First-principles data

When a Fe atom occupying a Si lattice site in beta-Si3N4 is calculated with r²SCAN with HSE06 band edges (remark: this method missed its lab check), the highest stable charge is 1 e and the lowest stable charge is -2 e.
We ran DD-RSH-CAM on a Ru atom occupying a Ti lattice site in rhombohedral TiZrPb2O6 in R3m (remark: a charge may not be stable) and found that its highest stable charge is 3 e.
When the Ag adatom defect in free-standing monolayer WS2 (2H phase) is calculated with HSE06 hybrid DFT, the highest stable charge is 1 e and the lowest stable charge is 0.00 e.
We ran HSE06 hybrid DFT on a H atom occupying a C lattice site in monoclinic B4C in Cm (at the 2a Wyckoff position with 4 B nearest neighbours, average distance 1.56 Å) (remark: this method missed its lab check) and found that its highest stable charge is 1 e and its lowest stable charge is -1 e.
We ran HSE06 hybrid DFT on B in an interstitial position in polar orthorhombic HfO2 in Pca2_1 (remark: a lower state may be missing; this method missed its lab check) and found that its highest stable charge is 3 e and its lowest stable charge is -1 e.
We ran DD-RSH-CAM on C on Se's site in wurtzite CdSe in P63mc (remark: a further charge may be stable) and found that its highest stable charge is 3 e.
When a B atom occupying an As lattice site in cubic InAs in F-43m is calculated with DD-RSH-CAM (remark: a further charge may be stable; this method missed its lab check), the highest stable charge is 0.00 e.
We ran HSE06 hybrid DFT on a H atom occupying a P lattice site in zinc blende InP in F-43m and found that its highest stable charge is 2 e and its lowest stable charge is 0.00 e.
When Au in an interstitial position in bixbyite In2O3 in Ia-3 is calculated with HSE06 hybrid DFT (remark: a lower state may be missing; a further charge may be stable; a charge may not be stable; the carriers may be the host's own; this method missed its lab check), the highest stable charge is 4 e.
When a La atom occupying a Zr lattice site in monoclinic ZrO2 in P2_1/c is calculated with DD-RSH-CAM (remark: this method missed its lab check), the highest stable charge is 1 e and the lowest stable charge is -1 e.
When a C atom occupying an Y lattice site in trigonal YOF is calculated with DD-RSH-CAM (remark: a further charge may be stable; this method missed its lab check), the highest stable charge is 1 e and the lowest stable charge is -3 e.
We ran DD-RSH-CAM on a Sb atom occupying a Se lattice site in cristobalite-like GeSe2 in I-42d (remark: this method missed its lab check) and found that its highest stable charge is 1 e and its lowest stable charge is -1 e.
We ran HSE06 hybrid DFT on Cr in an interstitial position in cubic In4AsP3 in P-43m (chemically ordered alloy) (remark: a lower state may be missing; a charge may not be stable; a further charge may be stable; this method missed its lab check) and found that its highest stable charge is 2 e.
When a Si atom occupying a Te lattice site in alpha-As2Te3 (4i site, CN = 3 (As), mean d = 2.82 Å) is calculated with r²SCAN+rVV10 with HSE06 band edges (remark: a further charge may be stable; a lower state may be missing; this method missed its lab check), the highest stable charge is 0.00 e and the lowest stable charge is -2 e.
When an As atom occupying a Hf lattice site in hafnon (HfSiO4) is calculated with r²SCAN with HSE06 band edges (remark: this method missed its lab check), the highest stable charge is 1 e and the lowest stable charge is -3 e.
We ran r²SCAN with HSE06 band edges on Ag in an interstitial position in tetragonal GeSi3 in P-4m2 (chemically ordered alloy) (remark: a lower state may be missing; this method missed its lab check) and found that its highest stable charge is 1 e and its lowest stable charge is 0.00 e.
We ran DD-RSH-CAM on an In atom occupying a Sb lattice site in orthorhombic Sb2Se3 in Pnma (substitutional on Wyckoff letter c (multiplicity 4), selenium coordination number 5, mean neighbour distance 2.84 Å) (remark: a further charge may be stable; a charge may not be stable) and found that its highest stable charge is 0.00 e.
When Rh on W's site in 2H-WSe2 in P63/mmc is calculated with DD-RSH-CAM, the highest stable charge is 1 e.
When interstitial As in HfZrO4 in Cmmm is calculated with DD-RSH-CAM (remark: a lower state may be missing; this method missed its lab check), the highest stable charge is 5 e.
We ran HSE06 hybrid DFT on a Br atom occupying an O lattice site in rock salt MgO (remark: a further charge may be stable; this method missed its lab check) and found that its highest stable charge is 1 e and its lowest stable charge is 0.00 e.
We ran HSE06 hybrid DFT on K in an interstitial position in rutile TiO2 in P4_2/mnm (remark: a lower state may be missing; a further charge may be stable; this method missed its lab check) and found that its highest stable charge is 1 e and its lowest stable charge is 0.00 e.
We ran r²SCAN with HSE06 band edges on a H atom occupying an O lattice site in B-Ta2O5 (occupying 8f with 2 Ta neighbours at an average 1.92 Å) (remark: a further charge may be stable; this method missed its lab check) and found that its highest stable charge is 1 e and its lowest stable charge is 0.00 e.
We ran r²SCAN with HSE06 band edges on a Hf atom occupying an Al lattice site in CuAu-ordered AlGaAs2 (chemically ordered alloy) (remark: this method missed its lab check) and found that its highest stable charge is 1 e and its lowest stable charge is 0.00 e.
When B in an interstitial position in orthorhombic GeAsSe in Pnna is calculated with HSE06 hybrid DFT (remark: a charge may not be stable; a lower state may be missing; this method missed its lab check), the highest stable charge is 3 e.